Within r²SCAN, Na2Cd11 (#200) is found to have a formation enthalpy of -0.10 eV/atom. Within r²SCAN, Ti3C2N (#194) is found to have a formation enthalpy of -1.27 eV/atom. AgTeI (P41) was studied in r2SCAN+rVV10, where its formation enthalpy equals -0.15 eV/atom. Within r2SCAN+rVV10, SrS3 (#113) is found to have a formation enthalpy of -1.23 eV/atom. Within r²SCAN, Rb6Cd8O11 (C2/c) is found to have a formation enthalpy of -1.24 eV/atom. SnGeS2 (Pmn21) was studied in r2SCAN+rVV10, where its formation enthalpy equals -0.39 eV/atom. Within r²SCAN, LaSn2 (#65) is found to have a formation enthalpy of -0.71 eV/atom. Tl3In2F7 (P1) was studied in optB86b-vdW, where its formation enthalpy equals -2.07 eV/atom.